Computed values

Calculations on In2RhS4 in Imma with DFT (r2SCAN) yield a R at λ = 450 nm of 31 %, a R at λ = 550 nm of 26 %, a R at λ = 633 nm of 23 % and a R at λ = 650 nm of 23 %. Calculations on La3TeO7 in Cmcm with DFT (r2SCAN) yield a R at λ = 450 nm of 18 %, a R at λ = 550 nm of 14 %, a R at λ = 633 nm of 13 % and a R at λ = 650 nm of 13 %. Calculations on DyAl2Si2 in P-3m1 with DFT (r2SCAN) yield a R at λ = 450 nm of 47 %, a R at λ = 550 nm of 46 %, a R at λ = 633 nm of 45 % and a R at λ = 650 nm of 46 %. Calculations on Ti4Ta2Nb2Mo in P-1 with DFT (r2SCAN) yield a R at λ = 450 nm of 50 %, a R at λ = 550 nm of 49 %, a R at λ = 633 nm of 56 % and a R at λ = 650 nm of 57 %.